Simulation summary

When Ca₂MgTe₃ [#164] is calculated with r2SCAN+rVV10, the density is 4.51 g/cm³, the energy above competing phases is 26 meV/atom and the cohesive energy is 3.89 eV/atom.

We ran r2SCAN+rVV10 on PbAs₂Po₄ [#12] and found that its density is 8.54 g/cm³, its energy above competing phases is 108 meV/atom and its cohesive energy is 2.71 eV/atom.

When ordered Mg₀.₅Cd₀.₅Se₂ [#14] is calculated with r2SCAN+rVV10, the density is 5.38 g/cm³, the energy above competing phases is 9 meV/atom and the cohesive energy is 3.06 eV/atom.

When ordered GeSe₀.₇₅S₀.₂₅ [#2] is calculated with r2SCAN+D4, the density is 4.98 g/cm³ and the energy above competing phases is 21 meV/atom.

We ran DFT-r2SCAN on ThMg2Bi2 [P-3m1] and found that its density is 7.76 g/cm³, its energy above competing phases is 148 meV/atom, its cohesive energy is 3.12 eV/atom and its states at Fermi level is 0.50 per eV per atom.

We ran DFT-r2SCAN on NiCu₅Zn₂ [#139] and found that its density is 9.00 g/cm³, its cohesive energy is 3.47 eV/atom and its states at Fermi level is 0.394 per eV per atom.

We ran DFT-r2SCAN on Zr2CO [I41/amd] and found that its density is 6.92 g/cm³, its cohesive energy is 7.39 eV/atom and its states at Fermi level is 0.31 per eV per atom.

When CoNiB₂ [#38] is calculated with DFT-r2SCAN, the density is 7.41 g/cm³, the energy above competing phases is 18 meV/atom, the cohesive energy is 5.69 eV/atom and the states at Fermi level is 0.28 per eV per atom.

We ran r2SCAN+rVV10 on HgIn6Te4 [P-1] and found that its density is 6.95 g/cm³, its energy above competing phases is 98 meV/atom, its cohesive energy is 2.65 eV/atom and its states at Fermi level is 0.31 per eV per atom.

When CsAgSiTe3 [P213] is calculated with r2SCAN+rVV10, the density is 4.86 g/cm³, the energy above competing phases is 79 meV/atom and the cohesive energy is 3.12 eV/atom.

When FeGaRh₂O₆ [#7] is calculated with r2SCAN+U, the density is 7.15 g/cm³ and the energy above competing phases is 53 meV/atom.

When Ti₂PTe₂ [#166] is calculated with optB86b-vdW, the density is 5.85 g/cm³, the energy above competing phases is -20 meV/atom and the states at Fermi level is 0.47 per eV per atom.

We ran DFT-r2SCAN on Be2GaVO6 [P-1] and found that its density is 4.44 g/cm³, its energy above competing phases is 105 meV/atom and its cohesive energy is 5.70 eV/atom.

We ran r2SCAN+U on La2Ni2O7 [Fd-3m] and found that its density is 6.25 g/cm³ and its states at Fermi level is 0.114 per eV per atom.

We ran DFT-r2SCAN on Mg₇Si₂Bi₂ [#166] and found that its density is 4.02 g/cm³, its energy above competing phases is 9 meV/atom and its cohesive energy is 2.60 eV/atom.

When Ba₉AgCd₄Sb₉ [#26] is calculated with r2SCAN+rVV10, the density is 5.83 g/cm³, the energy above competing phases is 12 meV/atom and the cohesive energy is 3.38 eV/atom.

When Zn₂GeAs₂I₂ [#115] is calculated with r2SCAN+rVV10, the density is 5.17 g/cm³, the energy above competing phases is 24 meV/atom and the cohesive energy is 2.74 eV/atom.

We ran DFT-r2SCAN on CaV₆O₁₆ [#6] and found that its density is 3.36 g/cm³, its energy above competing phases is 24 meV/atom and its cohesive energy is 5.87 eV/atom.

We ran DFT-r2SCAN on CoMn5N4 [P4/mmm] and found that its density is 6.28 g/cm³, its energy above competing phases is 39 meV/atom, its cohesive energy is 4.49 eV/atom and its states at Fermi level is 0.29 per eV per atom.

When La₃Lu₅Pd₄ [#123] is calculated with DFT-r2SCAN, the density is 9.60 g/cm³, the energy above competing phases is 36 meV/atom, the cohesive energy is 4.76 eV/atom and the states at Fermi level is 0.82 per eV per atom.

We ran r2SCAN+U on CdNiPd₂O₆ [#65] and found that its density is 7.26 g/cm³ and its energy above competing phases is 51 meV/atom.

We ran DFT-r2SCAN on D022-TiGa₃ [#139] and found that its density is 6.91 g/cm³, its energy above competing phases is -35 meV/atom, its cohesive energy is 3.70 eV/atom and its states at Fermi level is 0.33 per eV per atom.

We ran DFT-r2SCAN on La3Sc2Ga3O12 [Ia-3d] and found that its density is 5.67 g/cm³, its energy above competing phases is -36 meV/atom and its cohesive energy is 6.35 eV/atom.

We ran DFT-r2SCAN on SnSbAs [#129] and found that its density is 6.76 g/cm³, its energy above competing phases is 93 meV/atom, its cohesive energy is 2.85 eV/atom and its states at Fermi level is 0.35 per eV per atom.

We ran r2SCAN+D4 on AcSb2S [Cmcm] and found that its density is 7.06 g/cm³, its energy above competing phases is 177 meV/atom and its states at Fermi level is 0.29 per eV per atom.

When PbDyBi3Si3O13 [P-3] is calculated with DFT-r2SCAN, the density is 7.43 g/cm³ and the energy above competing phases is 10 meV/atom.

When BaN₂ [#60] is calculated with DFT-r2SCAN, the density is 4.58 g/cm³, the energy above competing phases is 109 meV/atom, the cohesive energy is 4.44 eV/atom and the states at Fermi level is 0.22 per eV per atom.

When Hf₂AlC MAX phase [#194] is calculated with DFT-PBEsol, the density is 10.10 g/cm³, the energy above competing phases is 7 meV/atom and the states at Fermi level is 0.27 per eV per atom. In the lab, Hf2AlC (P63/mmc) shows a density of 9.94 g/cm³ (theoretical density from lattice parameters).

We ran DFT-r2SCAN on Al₂Ge₂O₇ [#15] and found that its density is 4.10 g/cm³, its energy above competing phases is 28 meV/atom and its cohesive energy is 5.64 eV/atom.

We ran DFT-r2SCAN on Zr₂CoNiGeSb [#160] and found that its density is 7.73 g/cm³, its energy above competing phases is 14 meV/atom and its cohesive energy is 5.33 eV/atom.

When CsTe₂O₆ [#166] is calculated with DFT-r2SCAN, the density is 5.69 g/cm³, the energy above competing phases is -99 meV/atom and the cohesive energy is 3.77 eV/atom.

We ran DFT-r2SCAN on CaTeO₃ [#186] and found that its density is 3.78 g/cm³, its energy above competing phases is 76 meV/atom and its cohesive energy is 4.63 eV/atom.